DFT results

Task: estimate the optB86b-vdW result for RuO2 [P42/mnm].
Answer: ΔHf -1.19 eV atom⁻¹
As measured, RuO2 (P42/mnm) has a formation enthalpy of -72.8 kcal/mol (298 K).

Q: What does PBE+D3 give for CdI2-type MnI2 (remark: D3 may have made this false)?
A: The ΔHf is -0.47 eV atom⁻¹.
As measured, it has a formation enthalpy of -0.857 eV/atom (298 K).